Calculated properties

gallium arsenide (GaAs), Mg_{Ga}–S_{As} pair, q = 0; DFT (r2SCAN) (remark: such values missed their lab check; one k-point can split like atoms by about 0.3 eV); As 3d ΔBE (initial state, defective minus perfect crystal, 3-atom average at 3.2 Å from the defect center): -0.52 eV; As 3d ΔBE (initial state, defective minus perfect crystal, 5-atom average at 4.1 Å from the defect center): 0.08 eV; As 3d ΔBE (initial state, defective minus perfect crystal, 3-atom average at 4.9 Å from the defect center): 0.10 eV
aluminum arsenide (AlAs), C_{As}–H_{i} pair, q = -2; DFT (r2SCAN) (remark: such values missed their lab check; one k-point can split like atoms by about 0.3 eV); As 3d ΔBE (initial state, defective minus perfect crystal, 2-atom average at 3.2 Å from the defect center): -0.75 eV; As 3d ΔBE (initial state, defective minus perfect crystal, 2-atom average at 3.3 Å from the defect center): -0.75 eV; As 3d ΔBE (initial state, defective minus perfect crystal, 2-atom average at 4.0 Å from the defect center): -0.82 eV; initial-state As 3d BE shift vs. pristine bulk (one atom, 4.5 Å from defect center): -0.52 eV; initial-state As 3d BE shift vs. pristine bulk (one atom, 4.8 Å from defect center): -0.61 eV
CuAu-I ordered In0.5Ga0.5As, Si_{In}–V_{Ga} pair, (001) layers occupied alternately by In and Ga (in practice a mostly random solid solution), charge q = -2; DFT (r2SCAN) (remark: such values missed their lab check; one k-point can split like atoms by about 0.3 eV); initial-state As 3d BE shift vs. pristine bulk (one atom, 4.3 Å from defect center): 0.08 eV